Simulation summary

At the rev-vdW-DF2//r2SCAN+rVV10 level, ZrCp(NMe2)3 adsorbed on GaN(0001), with OH on three in four of the top Ga atoms and H2O on the rest (adsorbed without dissociation, 0.95/nm²) (remark: not checked against measurements; the slab has an unscreened polarization field; the surface is metastable, as it has a lower form) shows an adsorption energy (negative if bound) of -0.69 eV.
According to r2SCAN on HSE06 geometries, a substitutional platinum impurity at the aluminum site in aluminum nitride (charge +2, spin 1/2, about Cs symmetry, nucleus: N with 3 Al at 1.90 to 1.95 Å and 1 Pt at 1.97 Å, 1.97 Å from the atom with the most spin, mean of 2 alike) (remark: in a test radical the isotropic part was over 25% off the all-electron value) has an isotropic ¹⁴N hyperfine coupling a of 16.4 MHz and an axial ¹⁴N hyperfine coupling b (A∥ = a + 2b) of 10.6 MHz.
According to r2SCAN+rVV10 with HSE06 band edges, Ba on Hf's site in 1T-HfS2 (P-3m1) (in the growth that favours it most, with chemical potentials relative to the elements of -5.23 eV for Ba and -5.1 eV for Hf) (remark: not checked against measurements) has a formation energy with Fermi level at valence band top (charge +2) of 1.91 eV, a formation energy with Fermi level at valence band top (charge +1) of 3.02 eV, a formation energy with Fermi level at valence band top (charge 0) of 3.17 eV and a formation energy with Fermi level in mid gap of 3.17 eV.
At the DFT (PBEsol) level, the band of the O-H stretch of weakly hydrogen-bonded OH bonded to Ga (one mode per cell) at the reacting site before the step O-H* + WF6 → O-WF5* + HF on amorphous InGaZnO4 with a surface OH density of 6.9 nm⁻² (computational cell 1.2 nm² in area) (remark: such values missed their lab check in r2SCAN+rVV10; one small patch, and a learned potential made the glass) shows a harmonic wavenumber of 3478 cm-1.